crystal  space group  case  functional  remark  maximum zone-center phonon frequency (no LO-TO splitting) [cm⁻¹]
Mg-Zn compound MgZn₈  I4/mmm  -  HSE06 hybrid DFT  without LO-TO splitting  239
GaB₂NAs₂  P3m1  external pressure of 3 GPa  r2SCAN meta-GGA  without LO-TO splitting  917
Ba₂Mg₂SiGe  Pmc2₁  -  MACE-MPA-0 (machine-learned potential)  without LO-TO splitting  238
HfWS₂Te₂  P6̄m2  -  r2SCAN+rVV10  without LO-TO splitting  377